Computed values

CuTeSe₄ (P2/c, #13)
functional: r2SCAN+rVV10
V_zz(Cu): 3.51 ×10²¹ V/m²
copper electric field gradient (EFG) asymmetry parameter: 0.32
magnitude of the Cu quadrupole coupling constant: 18.7 MHz
maximum copper nuclear quadrupole resonance (NQR) frequency: 9.50 MHz
V_zz(Te): -71.2 ×10²¹ V/m²
tellurium electric field gradient (EFG) asymmetry parameter: 0.12